Calculated properties

Task: estimate the r²SCAN result for lithium nitridoferrate(III) (Li<sub>3</sub>FeN<sub>2</sub>) [Ibam].
Answer: m<sub>h</sub>* along the heaviest direction 5.06 m₀, separation ΔE between the top valence band and the next lower band at the hole band edge 0.26 eV, smallest splitting between the lowest and next conduction bands near the conduction band minimum 0.05 eV, minimum splitting between the top two valence bands near the VBM 0.00 eV, magnitude of the exchange splitting of the conduction band edge 0.00 eV and splitting between the spin-up and spin-down valence band maxima 0.00 eV

Q: What does r²SCAN+rVV10 give for ZrGeTe4 [Cmc21]?
A: The m<sub>h</sub>* along the heaviest direction is 0.84 m₀, the separation ΔE between the top valence band and the next lower band at the hole band edge is 0.24 eV, the smallest splitting between the lowest and next conduction bands near the conduction band minimum is 0.00 eV, the minimum splitting between the top two valence bands near the VBM is 0.14 eV, the lightest in-plane hole effective mass is 0.31 m₀ and the hole mass anisotropy ratio m*<sub>max</sub>/m*<sub>min</sub> in the layer plane is 2.7.

Task: estimate the r²SCAN result for silver(I) selenite (Ag<sub>2</sub>SeO<sub>3</sub>) [Cm].
Answer: m<sub>h</sub>* along the heaviest direction 26.64 m₀, separation ΔE between the top valence band and the next lower band at the hole band edge 0.68 eV, smallest splitting between the lowest and next conduction bands near the conduction band minimum 1.89 eV and minimum splitting between the top two valence bands near the VBM 0.43 eV

Task: estimate the r²SCAN+rVV10 result for indium selenochloride (InSeCl) [P2<sub>1</sub>/m].
Answer: m<sub>h</sub>* along the heaviest direction 8.67 m₀, separation ΔE between the top valence band and the next lower band at the hole band edge 0.33 eV, smallest splitting between the lowest and next conduction bands near the conduction band minimum 0.00 eV, minimum splitting between the top two valence bands near the VBM 0.25 eV and avg. intralayer electron eff. mass 0.43 m₀

Q: What does r²SCAN give for zinc phosphorus triselenide (Zn<sub>2</sub>P<sub>2</sub>Se<sub>6</sub>) [R-3] (remark: or more)?
A: The m<sub>h</sub>* along the heaviest direction is 50 m₀.

Task: estimate the r²SCAN+rVV10 result for Y<sub>2</sub>CI<sub>2</sub> [R-3m].
Answer: m<sub>h</sub>* along the heaviest direction 3.88 m₀, separation ΔE between the top valence band and the next lower band at the hole band edge 0.00 eV, smallest splitting between the lowest and next conduction bands near the conduction band minimum 2.84 eV, minimum splitting between the top two valence bands near the VBM 0.00 eV, magnitude of the exchange splitting of the conduction band edge 0.00 eV and splitting between the spin-up and spin-down valence band maxima 0.00 eV

Task: estimate the r²SCAN result for BaZn<sub>2</sub>ThO<sub>5</sub> [P4/mmm] (remark: or more).
Answer: m<sub>h</sub>* along the heaviest direction 50 m₀

Q: What does r²SCAN give for Pb<sub>2</sub>SnGeS<sub>4</sub> [Cm]?
A: The m<sub>h</sub>* along the heaviest direction is 3.85 m₀, the separation ΔE between the top valence band and the next lower band at the hole band edge is 0.59 eV, the smallest splitting between the lowest and next conduction bands near the conduction band minimum is 1.62 eV, the minimum splitting between the top two valence bands near the VBM is 0.31 eV and the max(m<sub>e</sub>*, m<sub>h</sub>*) over all directions is 3.85 m₀.

Q: What does r²SCAN+rVV10 give for In<sub>4</sub>SnTeI<sub>4</sub> [I4]?
A: The m<sub>h</sub>* along the heaviest direction is 0.37 m₀, the separation ΔE between the top valence band and the next lower band at the hole band edge is 0.71 eV, the smallest splitting between the lowest and next conduction bands near the conduction band minimum is 0.24 eV, the minimum splitting between the top two valence bands near the VBM is 0.49 eV, the magnitude of the exchange splitting of the conduction band edge is 0.00 eV and the splitting between the spin-up and spin-down valence band maxima is 0.00 eV.

Task: estimate the r²SCAN result for Sb2O3 [Pnma].
Answer: m<sub>h</sub>* along the heaviest direction 7.85 m₀, separation ΔE between the top valence band and the next lower band at the hole band edge 0.24 eV, smallest splitting between the lowest and next conduction bands near the conduction band minimum 0.00 eV, minimum splitting between the top two valence bands near the VBM 0.00 eV, magnitude of the exchange splitting of the conduction band edge 0.00 eV and splitting between the spin-up and spin-down valence band maxima 0.00 eV

Task: estimate the r²SCAN result for CuFeS2 [I-42d].
Answer: m<sub>h</sub>* along the heaviest direction 2.37 m₀, separation ΔE between the top valence band and the next lower band at the hole band edge 0.07 eV, smallest splitting between the lowest and next conduction bands near the conduction band minimum 0.13 eV and minimum splitting between the top two valence bands near the VBM 0.00 eV

Task: estimate the r²SCAN result for Li2SiO3 [Cmc21].
Answer: m<sub>h</sub>* along the heaviest direction 3.70 m₀, separation ΔE between the top valence band and the next lower band at the hole band edge 0.00 eV, smallest splitting between the lowest and next conduction bands near the conduction band minimum 3.42 eV and minimum splitting between the top two valence bands near the VBM 0.00 eV